- (11-20)-oriented RbAu3Si surface in R3m, t_film = 17.0 Å: TASK work function Φ 2.68 eV
- LaNi3Zn2, (110)-oriented film, ~12 Å thick, indexed on the ordered crystal's axes, outermost Ni replaced by Cu: HSE work function Φ 3.42 eV
- (11-20)-oriented NbInS2 surface in P-6m2, t_film = 9.8 Å: r²SCAN work function Φ 4.26 eV
- ScAlGe in P4/nmm, (100) surface, 7.7 Å film: LDA work function Φ 3.89 eV
- (100)-oriented Cr2As surface in P4/nmm, t_film = 10.5 Å: GGA-PBEsol (remark: doubtful) work function Φ 4.46 eV
- (110)-oriented Ti3TaRu4 surface in P4/mmm, t_film = 4.3 Å: r²SCAN (remark: doubtful) work function Φ 4.35 eV
- (10-10)-oriented ZrRhAs surface in P-62m, t_film = 5.7 Å: r²SCAN (remark: doubtful: the cells may differ in a second way, such as a distortion that only some of them made, so their differences needn't come from the stated change) work function Φ 3.65 eV
- (100)-oriented Ag3CuIn surface in Pnma, t_film = 3.5 Å: r²SCAN work function Φ 4.17 eV
- VSb3Se8 in R-3m, 2D slab, 1-layer: v2-sregTM work function Φ 5.55 eV
- (10-10)-oriented HfNb2C3 surface in P-3m1, t_film = 11.0 Å: r2SCAN+SOC work function Φ 4.22 eV
- (110)-oriented MgScZr2 surface in P4mm, t_film = 11.1 Å: MVS work function Φ 3.52 eV
- V3Ga2 in P4/mbm, (100) surface, 13.0 Å film: BEEF-vdW work function Φ 4.53 eV
- NbS2 in R-3m, 2D slab, 2-layer stack: rev-vdW-DF2 work function Φ 5.56 eV
- Nb3W2Mo4 in P-3m1, (10-10) surface, 11.7 Å film: r²SCAN work function Φ 3.92 eV
- (11-20)-oriented MgYNi2Ga2 surface in P-3m1, t_film = 6.2 Å: GGA-PBEsol work function Φ 4.21 eV
- HfZrTaS6, sheet: GGA-PBEsol work function Φ 5.25 eV